DFT results

| Formula | Space group | Case | Method | Total magnetization of the cell [Bohr magnetons] | Largest single-site spin moment (m$_{max}$) [Bohr magnetons] |
|---|---|---|---|---|---|
| Br2 Ca1 Cl1 In1 | Cmcm | neutral chlorine vacancy (V$_\text{Cl}$), 30-site supercell | DFT (LDA) | 1 | 0.108 |
| scheelite-type YVO$_4$ | - | oxygen-site hydrogen (H$_\text{O}$), with 12.5% hydrogen | optB88-vdW | 1 | 0.869 |
| Br6 Na3 V1 | C2 | neutral bromine vacancy (Vac$_\text{Br}$) (site 2 of 3), 30-site supercell | r2SCAN+D3(BJ)-ATM | 7 | 2.334 |
| scheelite-type SrMoO$_4$ | I4$_1$/a | strontium-site gadolinium (Gd$_\text{Sr}$), site fraction 1/4 | DFT (r2SCAN) | 8 | 6.967 |